crystal  space group  system  method  remark  result
Al  Fm-3m  under a constant hydrostatic tension of 2 GPa, in tension along [100], other stresses relaxed, stress and strain counted from the hydrostatic state  PBEsol  -  true tensile stress (at 1% tensile strain) 0.65 GPa; true tensile stress (at 2.5% tensile strain) 1.62 GPa; true tensile stress (at 5% tensile strain) 3.11 GPa; true tensile stress (at 7.5% tensile strain) 4.45 GPa; true tensile stress (at 10% tensile strain) 5.69 GPa; true tensile stress (at 12.5% tensile strain) 6.79 GPa
amorphous SiO2 with a surface OH density of 4.1 nm⁻²  -  reaction O-H* + AlMe3 → O-AlMe2* + CH4 (first ligand exchange), 1.45 nm² cell  HSE06-D3(BJ)//r2SCAN+rVV10  r2SCAN+rVV10 missed its lab check on barriers; one patch of a glass that a learned potential made  activation barrier (from the adsorbed state) 0.21 eV; transition-state energy (relative to the separated reactants) -0.88 eV; reverse barrier (from the adsorbed products) 1.64 eV
Cu  Fm-3m  free-standing 5.01 nm thick (100) film, 28 atomic layers, 300 K, current along [011]  r2SCAN  not checked against measurements  ballistic conductance per width (Fermi level shifted by -0.2 eV) 73.1 G₀/nm; ballistic conductance per width (Fermi level shifted by -0.1 eV) 74.0 G₀/nm; ballistic conductance per width (Fermi level shifted by +0.1 eV) 76.2 G₀/nm; ballistic conductance per width (Fermi level shifted by +0.2 eV) 76.5 G₀/nm
amorphous In-Zn-O with In:Zn = 1:3  -  Zn atom (bonded to 5 O at 1.94 to 2.15 Å), defect-free, quenched sample 2  r2SCAN with semicore states  such values missed their lab check; a learned potential made the glass  quadrupole coupling C_Q of ⁶⁷Zn -14.9 MHz
acetic acid adsorbed on bare CoSi2(111), ending in a Si-Co-Si trilayer  -  coverage 0.91 per nm², reacted: split into C2H3O (on Co and Si) and OH (on Si), 1 C-O bond opened  r2SCAN+rVV10  not checked against measurements; other products may be lower  reactive adsorption energy from the gas (negative if exothermic) -1.93 eV
the reaction Ti(N(CH3)2)* → Ti(CH3NCH2)* + H* on Si-terminated C54-TiSi2(111)  -  -  r2SCAN+rVV10//rev-vdW-DF2  this method puts whole depositions too far uphill  reaction energy (each species adsorbed separately) 0.52 eV
bare (110) face of RuAl  -  surface Ru atom (bonded to 6 Al and 4 Ru, and to 2 Cl of the adsorbate; 0.2 Å above the adsorbate-free surface's top heavy atom) beside reacted SnCl4 (split into Cl2Sn (on Ru) and 2 × Cl (on Al and Ru)), coverage 1.00 per nm²  RPBE ΔSCF on r2SCAN+rVV10 geometries  its lab check passed, but had no case like this; other products may be lower  core-level Ru 3d5/2 binding-energy shift (relative to the substrate's own line) 0.19 eV
tetragonal CdPt5As  P4/mmm  -  r2SCAN  -  lattice constant a 3.982 Å; lattice constant c 7.225 Å
non-polar orthorhombic (Pbcn) HfO2 with Yb on 6.25% of the cation sites and compensating vacancies on 1.56% of the O sites  -  stress-free, one quasi-random Hf30Yb2O63 cell  r2SCAN+rVV10  not checked against measurements  energy relative to the polar Pca21 phase 87.9 meV per formula unit
gaseous MoF2(OH)⁻  -  triplet, anion of: difluoro(hydroxo)molybdenum  PBE0-D3(BJ)//ωB97X-D3(BJ)  the singlet is spin-contaminated, so the true gap is probably about twice this; a ground state's spin is unsure  electronic energy of the singlet relative to the triplet 0.40 eV
polar orthorhombic (Pca21) ZrO2 with uncompensated vacancies on 4.69% of the O sites  -  stress-free, Zr32O61 cell, single domain, axis 1 the long one and 3 along the polarization as counted from fluorite  r2SCAN+rVV10  not checked against measurements  elastic constant C44 87 GPa; elastic constant C55 90 GPa; elastic constant C66 127 GPa
reaction of [BF(OH)3]⁻ with HF in water to give [BF2(OH)2]⁻ and H2O  -  -  ωB97M-V/SMD//B3LYP-D4 with 12 explicit outer waters  not checked against measurements, and ωB97M-V/SMD's mean absolute error on binding constants is 1.8 log units  log10 of the equilibrium constant at 25 °C 4.7; standard Gibbs energy of reaction at 25 °C -27.0 kJ/mol
dissociative electron attachment to gas-phase ICl yielding Cl⁻ and I  -  -  B2GP-PLYP-D3(BJ)//ωB97X-D3(BJ)  not checked against measurements  thermochemical threshold energy at 0 K -1.54 eV
bare (111) face of Cu2O  -  surface O atom (bonded to 4 Cu; 1.1 Å below the surface's top heavy atom; one of 4 alike)  HSE06 ΔSCF on r2SCAN+rVV10 geometries  its lab check passed, but had no case like this; another termination may be more stable; the surface is metastable, as it has a lower form  core-level O 1s binding energy (from the vacuum level, calibrated to one measured line) 536.12 eV; core-level O 1s binding-energy shift (relative to the substrate's own line) 0.45 eV
monoclinic ZnGaInO4  P2/m  Os at the Ga position, Ga and Zn ordered in rows, charge +3, spin 1, about Cs symmetry, nucleus: O with 1 Os at 1.80 Å, 1 Ga at 2.10 Å and 1 Zn at 2.19 Å, 1.8 Å from the atom with the most spin, mean of 2 alike  r2SCAN on HSE06 geometries  in a test radical the isotropic part was over 25% off the all-electron value  isotropic ¹⁷O hyperfine coupling a -11.1 MHz; axial ¹⁷O hyperfine coupling b (A∥ = a + 2b) -13.4 MHz
bare (111) surface of cubic bixbyite In2O3  -  S atom (in C2H5S; bonded to C, and to 2 In of the surface) of reacted EtSH (split into C2H5S (on In) and H (on O)), coverage 0.56 per nm²  HSE06 ΔSCF on r2SCAN+rVV10 geometries  not checked against measurements; other products may be lower  core-level S 2p3/2 binding-energy shift (relative to S bonded to H and C in gaseous EtSH) -2.15 eV
an adlayer of OH on Ir(111)  -  1.03 nm² cell  rev-vdW-DF2  -  work function (1.0 per nm²) 5.55 eV; mean Bader charge per adsorbate (1.0 per nm²) -0.40 e; work function (15.5 per nm²) 5.95 eV; mean Bader charge per adsorbate (15.5 per nm²) -0.34 e
two-atom system of uncharged Li and Ag in free space  -  lowest electronic state found, relative to the separate atoms  scalar-relativistic PBE0  not checked against measurements  interaction energy (1.4 Å apart) 4.079 eV; interaction energy (1.5 Å apart) 2.270 eV; interaction energy (1.6 Å apart) 1.014 eV; interaction energy (1.8 Å apart) -0.494 eV; interaction energy (2 Å apart) -1.230 eV
decomposition of adsorbed Al(N(CH3)2)2F to adsorbed Al(N(CH3)2)2 and adsorbed F on CoAl(110) terminated by both Al and Co  -  -  harmonic transition-state theory on optB88-vdW//rev-vdW-DF2  the same calculation in rev-vdW-DF2 missed its lab check on barriers  log10 of the forward rate constant in s⁻¹ (200 °C) 3.0; log10 of the forward rate constant in s⁻¹ (300 °C) 4.9; log10 of the forward rate constant in s⁻¹ (400 °C) 6.2; log10 of the backward rate constant in s⁻¹ (300 °C, per site at unit coverages) 12.1; log10 of the reaction probability per collision from the gas (300 °C) 0.0
amorphous In-Zn-O with In:Zn = 1:5  -  O atom (bonded to 1 In and 3 Zn; 2.86 Å from the defect) at an O vacancy holding one H (charge +1; as H on metal; the missing O was bonded to 4 Zn; nearest metals Zn at 2.0 Å, Zn at 2.1 Å, Zn at 2.2 Å, Zn at 2.6 Å and Zn at 3.6 Å)  LAK on r2SCAN geometries  such values missed their lab check; a learned potential made the glass; includes a lasting rearrangement of the glass  quadrupole coupling C_Q of ¹⁷O -2.15 MHz
the reaction Mo((CH3)3CN)(N(CH3)2)2* → Mo((CH3)3CN)(N(CH3)2)* + N(CH3)2* on Si-terminated hexagonal MoSi2(10-11)  -  -  RPBE//rev-vdW-DF2  only an estimate, as no saddle converged  activation barrier from the adsorbed reactant 0.19 eV
dissociation step *Mo(CO)4 → *Mo(CO)3 + *CO on the (111) facet of Mo  -  -  harmonic transition-state theory on rev-vdW-DF2  this method missed its lab check on barriers  log10 of the forward rate constant in s⁻¹ (200 °C) 12.3; log10 of the forward rate constant in s⁻¹ (300 °C) 12.4; log10 of the forward rate constant in s⁻¹ (400 °C) 12.5; log10 of the backward rate constant in s⁻¹ (300 °C, per site at unit coverages) 9.4
a free-standing (110) film of 8 cation layers cut from monoclinic (P21/c) Hf0.5Zr0.5O2  -  Hf and Zr in alternate planes, at -3% biaxial strain, bare  r2SCAN+rVV10  not checked against measurements; the k-mesh can miss a band edge  electron affinity (from the bulk band edge, face with the higher vacuum level) 1.65 eV; electron affinity (from the bulk band edge, face with the lower vacuum level) 1.59 eV
ZnO  -  Li at the Zn position, net spin 1 μB at charge 0 and 0 μB at charge -1  DD-r2SCAN  this level is far from its measurements; from an extrapolated curve; such values missed their lab check  relaxation energy (charge 0, from the geometry of charge -1) 0.87 eV; Huang Rhys factor (charge 0, from the geometry of charge -1) 30